Simulation summary

Crystal & Case & Method & Remark & Result \\
\hline
amorphous In-Ga-Zn oxide (In:Ga:Zn = 2:1:2) & O atom (bonded to 3 In and 1 Zn; 3.72 Å from the defect) at an O vacancy holding one H (charge -1; as H on metal; the missing O was bonded to 2 In and 2 Zn; nearest metals In at 2.0 Å, Zn at 2.0 Å, In at 2.1 Å, Zn at 2.3 Å and Ga at 3.4 Å) & HSE06 on r²SCAN geometries & such values missed their lab check; a learned potential made the glass; it may ionize in a larger cell; metals trap two of the electrons, and in HSE06 such forms are almost never as stable as charge +1 & quadrupole coupling C_Q of ¹⁷O 2.52 MHz \\
interstitial Ru in amorphous ZrSiO$_{4}$ & total charge -1, E$_{F}$ halfway between the band edges, sample mean over cells with the metal at each cell's lowest-energy site & r²SCAN+rVV10 on r²SCAN geometries & not checked against measurements; a learned potential made the glass & solution energy (against bulk Ru) 4.58 eV; solution energy (against a free Ru atom) -2.09 eV \\
aqueous Si-Si bond cleavage of Si(OH)-Si by OH⁻ plus N(CH$_{3}$)$_{4}$⁺, ten-atom silicon cage capped with H, corner site, as on the (111) face (cluster model) & reactants plus 3 explicit H2O, preformed etchant complex conc. 1 M, direct non-adduct route & r²SCAN-D4/SMD//B3LYP-D4 & this method missed its lab check & Gibbs energy of the reactant complex relative to the separated reactants (25 °C) -27.2 kJ/mol; Gibbs energy of the first transition state relative to the separated reactants (Si-O forms, Si-Si breaks and H transfer, 25 °C) 40.6 kJ/mol; Gibbs energy of the intermediate relative to the separated reactants (with the bond broken and a new group on the center, 25 °C) 1.6 kJ/mol; Gibbs energy of the second transition state relative to the separated reactants (H transfer, 25 °C) 4.1 kJ/mol; Gibbs energy of the product complex relative to the separated reactants (25 °C) -85.1 kJ/mol \\
amorphous phase of In-Ga-Zn-O with 3:1:2 cation stoichiometry & Ga atom (bonded to 4 O; 3.88 Å from the defect) at an O vacancy (charge 0; the missing O was bonded to 4 In; nearest metals In at 2.0 Å, In at 2.1 Å, In at 2.2 Å, In at 2.6 Å and Ga at 3.5 Å) & DFT-r2SCAN & not checked against measurements; a learned potential made the glass; includes a lasting rearrangement of the glass; with the core hole its sign may differ & initial-state Ga 1s binding-energy shift (relative to its element's mean in the defect-free film) -0.14 eV; initial-state Ga 1s binding-energy shift (relative to the same atom without the defect) 0.06 eV \\